| Compound | Symmetry | System | Theory | Result | experiment |
|---|---|---|---|---|---|
| hexagonal AsBa₂Cl₂Cs | P6̄m2 | +2.25% uniaxial deformation along [112̄0], cell otherwise fixed | GGA-PBE | minimum optical phonon frequency ω_min at the Γ point (imaginary modes negative) 20.47 cm-1 | - |
| NiAs-type magnesium telluride | P6₃/mmc | - | r2SCAN meta-GGA | calculated band gap 1.4 eV | MgTe (phase not stated): band gap 3.49 eV |